Simulation summary

bare TiN(100) slab, reaction [C4H9S]* + CCTBA → [C4H9S]Co2(CO)5(C6H10)* + CO (CCTBA = dicobalt hexacarbonyl tert-butylacetylene) at a full inhibitor layer of butanethiol (bound by BuSH → C4H9S* + ½ H2; 5.6 per nm²), less one molecule per cell,, 1.78 nm² surface unit cell / rev-vdW-DF2//r2SCAN+rVV10 (remark: not checked against measurements; a structure isn't fully relaxed; from a constrained structure, not a true saddle; the reference layer relaxed to a lower form) / ETS relative to the separated reactants 4.25 eV
clean Pt(111), reaction MoCl5 → MoCl4* + Cl* at a full inhibitor layer of pyridine (bound by pyridine → C5H4N* + ½ H2; 4.2 per nm²), 1.67 nm² surface unit cell / rev-vdW-DF2//r2SCAN+rVV10 (remark: not checked against measurements) / ETS relative to the separated reactants -0.59 eV / shift of the transition-state energy by the inhibitor, inhibited less uninhibited surface, each at its best site 1.77 eV
bare Cu(111), reaction [C4H9S]* + Si(OH)(OtBu)3 → OH* + [C4H9S]Si(OtBu)3 (Si(OH)(OtBu)3 = tris(tert-butoxy)(hydroxy)silane) at a full inhibitor layer of butanethiol (bound by BuSH → C4H9S* + ½ H2; 6.1 per nm²), 1.48 nm² cell / r2SCAN+rVV10 (remark: not checked against measurements; a surface atom is drawn up, over an unknown barrier; an inhibitor lifts off the surface, over an unknown barrier; from a constrained structure, not a true saddle) / ETS relative to the separated reactants 4.65 eV / activation energy Ea referenced to the adsorbed state 5.22 eV
amorphous Al2O3 with 7.2 OH per nm², reaction GeCl4 → GeCl3* + Cl* (with one of the surface's OH pulled off it and onto the Ge, so that the unit has no bond to the surface), 1.11 nm² cell / HSE06-D3(BJ)//r2SCAN+rVV10 (remark: r2SCAN+rVV10 missed its lab check on barriers; a lower path may exist; one patch of a glass that a learned potential made; the saddle may be that of another motion; the slab has a lower form) / ETS relative to the separated reactants -0.11 eV